| Crystal | Symmetry | Case | Theory | Frequency of the lowest Γ-point optical mode (negative values denote imaginary frequencies) [1/cm] |
|---|---|---|---|---|
| In4PAs3 | Pmm2 | +3.6% biaxial strain in the (001) plane | GGA-PBE | 52.21 |
| GaYSc2N4 | Pmmm | - | PET-OMat-S (machine-learned potential) | -136.4 |
| BiSn2Ni6Sb | Pmm2 | - | MACE-MPA-0 (machine-learned potential) | 47.65 |
| Ga2Al3YN6 | P3m1 | -1.2% equibiaxial strain in (0001) | PET-OMat-S (machine-learned potential) | 79.98 |
| ordered Ga0.5Al0.5N | P3m1 | -0.5% uniaxial deformation along [1-100] | GGA-PBEsol | 180.0 |
| ZnSiN2 | P3m1 | - | GGA-PBEsol | 165.3 |
| Ge7C | C2/m | - | PET-OMAD-S (machine-learned potential) | 46.25 |
| ilmenite NaSbO3 | R-3 | +2.4% biaxial strain in the (0001) plane | PET-OMAD-S (machine-learned potential) | 142.1 |